{"formula": "solid Hf(C5H5)2(CH6B)Cl (CH6B has SMILES [BH3-]C)", "case": "molecular crystal, space group P21/c, 8 formula units per primitive cell, hypothetical packing copied from the Zr analogue", "xc": "rev-vdW-DF2", "average length of the Hf–Cl bonds [Å]": 2.479, "average length of the Hf–C bonds [Å]": 2.489, "average length of the Hf–B bonds [Å]": 2.535, "shortest intermolecular C···C distance [Å]": 3.07, "shortest intermolecular H···H distance [Å]": 1.98, "min. intermol. Cl-H dist. [Å]": 2.66}